DFT results

AgVZr [P4/nmm, No. 129] by SG4 -> cell volume per atom 17.3 Å³/atom
Cs2GeHgSe4 [I-42m, No. 121] by r²SCAN -> m_h* (harmonic average over directions) 0.766 m_0, frequency of the highest optical mode at Γ in the computed cell 266.1 cm⁻¹
ScCo4Zn [F-43m], +4.5% uniaxial strain along [111] by MS-B86bl -> cell volume per atom 13.1 Å³/atom
CdNiSi2Y [I-4m2, No. 119] by LAK -> ΔH_f -0.36 eV per atom